Simulation summary

YZrCo4 in F-43m; anisotropic Eliashberg theory in PBEsol; anisotropic Eliashberg T_c 0.0 K